atomic Si adsorbed on the Os/Si-terminated (110) facet of OsSi (structure type CsCl), ideal cut by r2SCAN meta-GGA (remark: not checked against measurements; this ideal face wouldn't be stable in equilibrium; uses lower magnetic states in which it wasn't relaxed) → ν0 across [001] from the Vineyard formula 0.57 THz, ν_imag at the saddle point (magnitude), across [001] 2.7 THz